Simulation summary

r²SCAN predicts that PdPt₂Si₄ [R3̄m, rhombohedral] (-0.8% (0001) biaxial strain) has an average volume per atom of 15.7 Å3/atom.